DFT results

1. Bi4Te3Se3 (R3m, rhombohedral), conduction electrons: r²SCAN + spin-orbit coupling (remark: The undoped crystal's own electrons and holes change the coefficient by 10 μV/K or more up to 10¹⁹ per cm³ at 300 K, up to 10¹⁹ at 600 K and up to 10²⁰ at 900 K, and the second set's often at heavier doping and lower temperature too. Those values, of which some even have their sign reversed, hang on the gap, and on giving electrons and holes the same relaxation time. r2SCAN usually makes a gap too narrow. HSE06 gives these bands a gap of 0.17 eV) (PF/τ)_max (300 K) 2.2 ×10¹⁰ W/(m K² s), (PF/τ)_max (600 K) 8.0 ×10¹⁰ W/(m K² s), (PF/τ)_max (900 K) 17 ×10¹⁰ W/(m K² s)
2. IrIn3Sn (C2/m, monoclinic): DFT (r2SCAN) electric field gradient V_zz at Ir -5.59 ×10²¹ V/m², (V_xx − V_yy)/V_zz at the Ir site 0.03, abs(C_Q) for Ir 110 MHz, highest ν_NQR(Ir) 55.1 MHz
3. strontium orthogermanate (Ama2, orthorhombic): DFT (r2SCAN) root mean square displacement (RMSD) of Sr along the crystallographic a axis at 298 K 0.118 Å, b-axis RMS displacement of Sr at 298 K 0.115 Å, root-mean-square displacement of strontium along the c axis at 298 K 0.092 Å, root mean square displacement (RMSD) of Ge along the crystallographic a axis at 298 K 0.083 Å, b-axis RMS displacement of Ge at 298 K 0.084 Å, root-mean-square displacement of germanium along the c axis at 298 K 0.072 Å
4. ZrPt5Au2 (Fmmm): DFT (r2SCAN) abs(C_Q) for Au 81.9 MHz, highest ν_NQR(Au) 41.4 MHz
5. MnPd3In2 (P4/mmm, tetragonal): r²SCAN + spin-orbit coupling magnetic anisotropy energy density -0.22 MJ/m³, E_MCA -0.14 meV per magnetic atom
6. AgTaO3 (R3c), at 300 K: DFT (r2SCAN) a-axis lattice thermal conductivity 4.1 W/m-K, LTC along the b-axis 4.1 W/m-K, phonon thermal conductivity parallel to c 4.3 W/m-K
7. La5Au2O2 (Fmmm, orthorhombic), 197Au Mössbauer spectrum: r²SCAN+rVV10 nuclear quadrupole splitting of Au 2.97 mm/s, electric field gradient V_zz at Au 27.9 ×10²¹ V/m², (V_xx − V_yy)/V_zz at the Au site 0.12
8. YCuO3 (Pbcm, orthorhombic): r²SCAN + spin-orbit coupling (remark: The undoped crystal's own electrons and holes change the coefficient by 10 μV/K or more up to 10¹⁸ per cm³ at 900 K, and the second set's often at heavier doping and lower temperature too. Those values hang on the gap, and on giving electrons and holes the same relaxation time. r2SCAN usually makes a gap too narrow) intrinsic Seebeck coefficient along the a axis at 600 K 372 μV K⁻¹, intrinsic Seebeck coefficient along the b axis at 600 K 990 μV K⁻¹, Seebeck coefficient S_c of the undoped material at 600 K -69 μV K⁻¹
9. tetragonal chalcocite (copper(I) sulfide): DFT (r2SCAN) effective mass of the hole polaron 1.3 mₑ
10. Be(H2PO2)2 (P41212): r²SCAN+rVV10 and r²SCAN dimensionless Fröhlich coupling strength for electrons 4.44, electron polaron stabilization energy 295 meV, Fröhlich α (holes) 5.56
11. stannite Cu2HgSnS4: DFT (r2SCAN) abs(C_Q) for Hg 22.9 MHz, highest ν_NQR(Hg) 11.4 MHz
12. Ni5RhGa2 (Pbam, orthorhombic): r²SCAN + spin-orbit coupling magnetic anisotropy energy density 0.080 MJ/m³, E_MCA 0.0077 meV per magnetic atom
13. Ba4Ti3O10 (Fmm2), C on O's site, site 8d at 0.24 0 0.27: r²SCAN with HSE06 band edges (remark: further charges may be stable) (4+/0) thermodynamic transition level below the conduction band edge 1.20 eV
14. KHg2AuCl8 (P-1, triclinic): r²SCAN+rVV10 abs(C_Q) for Hg 529 MHz, highest ν_NQR(Hg) 265 MHz, electric field gradient V_zz at Au -5.85 ×10²¹ V/m², (V_xx − V_yy)/V_zz at the Au site 0.72, abs(C_Q) for Au 77.4 MHz, highest ν_NQR(Au) 42.0 MHz
15. LaFeP (P4/nmm, tetragonal): r²SCAN + spin-orbit coupling orbital contribution to the Fe magnetic moment with spins oriented along the c axis 0.027 Bohr magnetons, μ_orb of Fe (spins ∥ a) 0.024 Bohr magnetons
16. CoNi4Ir (P-1, triclinic): DFT (r2SCAN) abs(C_Q) for Ir 21.6 MHz, highest ν_NQR(Ir) 10.9 MHz
17. cubic CsPbCl3(110) covered by tetragonal Nb5Si3(110): r²SCAN+rVV10 with HSE06 band edges (remark: this method failed a lab check: a barrier's change between two metals on one substrate) n-type barrier height 1.36 eV, p-type barrier height -0.02 eV
18. 3R-WSe2 (R3m), W on Se's site, site 3a at 0 0 0.42: hybrid DFT (HSE06) (2+/+) thermodynamic transition level above the valence band edge 0.15 eV, (2+/+) thermodynamic transition level below the conduction band edge 1.39 eV, (+/0) thermodynamic transition level above the valence band edge 0.68 eV, (+/0) thermodynamic transition level below the conduction band edge 0.86 eV, (0/-) thermodynamic transition level above the valence band edge 1.04 eV, (0/-) thermodynamic transition level below the conduction band edge 0.50 eV
19. In6Ga (C2/m): DFT (r2SCAN) energy above the convex hull 43 meV atom⁻¹
20. Rb2BiMg3F12 (R-3m): DFT (r2SCAN) theoretical band gap 0.66 eV
21. NbFeGa (P-62m, hexagonal): r²SCAN + spin-orbit coupling magnetic anisotropy energy density -0.54 MJ/m³, E_MCA -0.15 meV per magnetic atom
22. Zr2TaAu (Pmmm, orthorhombic): DFT (r2SCAN) electric field gradient V_zz at Au -23.4 ×10²¹ V/m², (V_xx − V_yy)/V_zz at the Au site 0.54, abs(C_Q) for Au 309 MHz, highest ν_NQR(Au) 162 MHz
23. cubic BaSnO3 (Pm-3m), interstitial Sn, in the growth that favours it most: r²SCAN with HSE06 band edges (remark: further charges may be stable) charge-state +4 formation energy (E_F at the VB maximum) -1.63 eV, charge-state +3 formation energy (E_F at the VB maximum) 0.03 eV, charge-state +2 formation energy (E_F at the VB maximum) 2.07 eV, charge-state +1 formation energy (E_F at the VB maximum) 4.55 eV, charge-state 0 formation energy (E_F at the VB maximum) 7.05 eV
24. F-43m SiC(111)B on F-43m BP(111)A, fit 3: r²SCAN+rVV10 interface dipole energy -0.40 eV
25. Sr2HfMoO6 (P21/c): r²SCAN+U (V_xx − V_yy)/V_zz at the Mo site 0.16
26. Sr6IrIn2 (P21/c): DFT (r2SCAN) abs(C_Q) for In 87.7 MHz
27. iron trialuminide (Cmcm, orthorhombic): r²SCAN + spin-orbit coupling magnetic anisotropy energy density 0.12 MJ/m³, E_MCA 0.041 meV per magnetic atom
28. TlCuHgSe2 (P2/c, monoclinic): r²SCAN+rVV10 electric field gradient V_zz at Hg -16.5 ×10²¹ V/m², (V_xx − V_yy)/V_zz at the Hg site 0.58, abs(C_Q) for Hg 154 MHz, highest ν_NQR(Hg) 81.2 MHz
29. SrZr6O2F22 (P63mc, hexagonal), Zr-site Nb (Nb_Zr), multiplicity 6, Wyckoff letter c, fractional position 0.17, 0.83, 0.38: r²SCAN with HSE06 band edges (remark: The perfect crystal gains by a distortion that a defect or a carrier set off in another calculation, so it is probably unstable at 0 K, and these numbers are for the undistorted form) (+/0) thermodynamic transition level above the valence band edge 4.53 eV, (+/0) thermodynamic transition level below the conduction band edge 2.24 eV, (0/-) thermodynamic transition level below the conduction band edge 0.80 eV
30. Li7TaO6 (R3, rhombohedral), Ta-site W (W_Ta), at the defect's most favorable μ limit: r²SCAN with HSE06 band edges ΔH_f (E_F = E_VBM + E_g/2) -0.09 eV
31. La4ZnN2 (Cmcm, orthorhombic): DFT (r2SCAN) ρ × λ (worst axis) 76.0 ×10⁻¹⁶ Ω m²
32. MgSb4Te7 (P-3m1, trigonal), holes: r²SCAN + spin-orbit coupling (remark: The undoped crystal's own electrons and holes change the coefficient by 10 μV/K or more up to 10¹⁸ per cm³ at 300 K, up to 10¹⁹ at 600 K and up to 10²⁰ at 900 K, and the second set's often at heavier doping and lower temperature too. Those values, of which some even have their sign reversed, hang on the gap, and on giving electrons and holes the same relaxation time. r2SCAN can close a real gap. HSE06 gives these bands a gap of 0.12 eV) Seebeck coefficient α for a doping density of 1e+18/cm³ at 900 K -2 μV K⁻¹, Seebeck coefficient α for a doping density of 1e+19/cm³ at 900 K 42 μV K⁻¹, Seebeck coefficient α for a doping density of 1e+21/cm³ at 900 K 102 μV K⁻¹